Calculated properties

formula; space group; case; functional; remark; surface energy [J/m²]; lab value
(100) Ta1 W3 surface; Immm; thickness t = 9.5 Å; r²SCAN+rVV10+SOC; -; 4.53; -
PtAu3; I4/mmm; (100) surface, 4.1 Å film; HSE06; doubtful: it includes the strain energy of another functional's geometry; 1.26; -
(110) Ag2 Cu1 surface; Fmmm; thickness t = 7.6 Å; PBEsol; -; 1.39; -
(11-20) C4 Hf2 Si1 Zr1 surface; P3m1; thickness t = 8.7 Å; HSE12s; doubtful: it includes the strain energy of another functional's geometry; 1.72; -
θ-Al2O3; C2/m; (001) surface, 10.9 Å film; LDA; -; 1.94; Al2O3 (phase not stated): mean surface energy 0.905 J/m² (polycrystal)
(110) Ga2 S1 Si1 surface; I-42d; thickness t = 9.8 Å; PBEsol+D3(BJ); doubtful: it includes the strain energy of another functional's geometry; 0.94; -
MnFe2Ni3; Amm2; (010) surface, 5.2 Å film; LDA; doubtful: it includes the strain energy of another functional's geometry; 3.19; -
(001) Ca3 In3 Sn2 surface; Cmcm; thickness t = 16.3 Å; HSE06; doubtful: it includes the strain energy of another functional's geometry; 0.50; -
SrCu2Sn; P63/mmc; (10-10) surface, 7.6 Å film; PET-OMAD-S (machine-learned potential); -; 1.01; -
K2CdSnS4; I-42m; (001) surface, 6.7 Å film; r²SCAN+D3(BJ); -; 0.91; -
(001) Al12 Cr1 surface; Im-3; thickness t = 7.5 Å; MACE-MPA-0 (machine-learned potential); -; 1.14; -
(10-10) Pt1 Si1 Zr1 surface; P-62m; thickness t = 20.8 Å; PET-MAD-S 1.6+D3(BJ) (machine-learned potential); -; 2.54; -
(110) Au1 Cu4 surface; I4/mmm; thickness t = 7.7 Å; HSE12s; doubtful: it includes the strain energy of another functional's geometry; 1.15; Cu0.8Au0.2 (alloy): mean surface energy 1.16 J/m² (1123 K)
MnAl; P4/mmm; (101) surface, 6.4 Å film; HISS; doubtful: it includes the strain energy of another functional's geometry; 1.04; -
YRhAl4Ge2; R-3m; (11-20) surface, 4.1 Å film; optB88-vdW; doubtful: it includes the strain energy of another functional's geometry; 1.25; -
(11-20) Fe2 Mn1 Ni1 surface; R-3m; thickness t = 7.3 Å; MEAM (force field); -; 2.01; -
(001) Au1 Rb1 S2 Se1 surface; C2/c; thickness t = 13.7 Å; r²SCAN+D4; -; 0.18; -
(11-20) Au1 Ba2 P1 surface; R-3m; thickness t = 18.5 Å; PBEsol; -; 0.61; -
(110) Ir8 Ti1 surface; I4/mmm; thickness t = 5.7 Å; PBEsol; -; 3.12; -
(10-11) Co1 Cu6 surface; R-3m; thickness t = 10.8 Å; BEEF-vdW; doubtful: it includes the strain energy of another functional's geometry; 1.54; -
(10-11) Ba1 Si2 surface; P6/mmm; thickness t = 14.5 Å; MACE-MPA-0 (machine-learned potential); -; 0.39; -
(100) Ga1 La2 Pt1 surface; P2_1/m; thickness t = 17.1 Å; HSE06; doubtful: it includes the strain energy of another functional's geometry; 0.88; -
(10-10) As1 Hf6 Sb2 surface; P-62m; thickness t = 19.4 Å; r²SCAN; -; 1.35; -
(100) ordered GaAs0.6Sb0.4 surface; I-4m2; thickness t = 6.2 Å; PBEsol; -; 0.64; -